DFT results

* Sc₆Ru₅Ag (Immm, orthorhombic): r2SCAN interband ε2 at 0.5 eV 54, interband ε2 at 0.75 eV 28, interband ε2 at 1 eV 24, interband ε2 at 1.25 eV 18, interband ε2 at 1.5 eV 14, interband ε2 at 2 eV 14